Calculated properties

AgAuF4 (Fddd) / r²SCAN (remark: without LO-TO splitting) / maximum zone-center phonon frequency (no LO-TO splitting): 549 1/cm
Sr2Cu(OH)6 (P21/c, monoclinic) / r²SCAN (remark: without LO-TO splitting) / maximum zone-center phonon frequency (no LO-TO splitting): 3689 1/cm